Calculated properties

We ran ωB97M-V/SMD//B3LYP-D4 on the first transition state in the aqueous cleavage of the Nb-N bond of NbO(OH)2-NHNbO(OH)2 (a cluster model of the oxidised surface of a nitride of Nb) by HCl (3 further explicit waters, etchant at 1 mol/L, its parts already together, a path on which the metal first binds the new group; at this point: Nb-Cl forms) and found that its Wiberg bond index (WBI) for the Nb-N bond to the departing group is 0.56, its IAO partial charge of the central Nb is 1.84 e, its leaving-nitrogen IAO charge is -0.96 e and its Wiberg bond index of the forming Nb–Cl bond is 0.14.